Crystal  System  Functional  Remark  Areal density of contacts between nitrogen in the film and niobium in the electrode [per nm²]  Shortest contact distance between film N and electrode Nb atoms [angstrom]  Mean interfacial bond length between film N and electrode Nb [angstrom]  Areal density of contacts between aluminum in the film and niobium in the electrode [per nm²]  Shortest contact distance between film Al and electrode Nb atoms [angstrom]  Mean interfacial bond length between film Al and electrode Nb [angstrom]
shorted capacitor of wurtzite Al0.67Sc0.33N (0001) on Pt(111) and under Nb-ended NbN(111)  8 cation planes thick, ordered alloy with zigzag chains of the rarer cation, fcc Pt and rock-salt NbN strained to fit the film, abrupt single-domain model, polarized away from the top interface, at the interface that the polarization points away from  r2SCAN+rVV10  not checked against measurements; the top electrode is strained by up to 5.0%  10.9  2.04  2.11  21.7  3.14  3.25